According to MACE-MPA-0 (machine-learned potential), RhSbTe (space group Pmn21, no. 31) has a lowest optical phonon frequency at Γ (imaginary shown as negative) of 85.52 1/cm.

According to WC, cubic SrVO3 (space group Pm-3m) (remark: doubtful: the k-mesh, or the interpolation on it, may be too coarse) has a spin polarisation near the Fermi level of 11.92 % and a maximum site-projected spin moment of 0.244 μB.

According to GGA-PBEsol, Cd3GeTe4 (space group Pm-3m, no. 221) has an average DOS within approximately ±0.2 eV of the Fermi level of 0.347 states/eV per atom, a modulus of rigidity (Hill average) of 25.92 GPa, a Hill Young's modulus EH of 67.52 GPa, a C11 of 109.4 GPa, a C12 of 30.67 GPa and a C44 of 19.48 GPa.

At the GGA-PBEsol level, CrC2 (space group P6/mmm, no. 191) (fixed CrB2 cell) shows an average DOS within approximately ±0.2 eV of the Fermi level of 0.635 states/eV per atom, a mean Fermi speed of 4.392 10⁵ m/s, a spin polarisation near the Fermi level of 31.43 %, a maximum site-projected spin moment of 2.042 μB, a MAE (positive for easy axis) of -0.008 meV/atom and a K_MCA (> 0 for an easy axis) of -0.173 MJ/m³.

At the MACE-MPA-0+D3(BJ) (machine-learned potential) level, CH8N4O4S (space group P-1) shows a formation enthalpy of -0.83 eV atom⁻¹.

According to vdW-DF-C09, Ba6AlBiSb (space group P-6, no. 174) has an average DOS within approximately ±0.2 eV of the Fermi level of 0.945 states/eV per atom.

According to TM, Sn3Zr2SSe9 (space group P3m1, no. 156) (remark: doubtful: it includes the strain energy of another functional's geometry) has a formation enthalpy of -0.84 eV atom⁻¹.

According to HSE12, Li4AlGa3O8 (space group P1, no. 1) has a calculated direct band gap of 5.992 eV.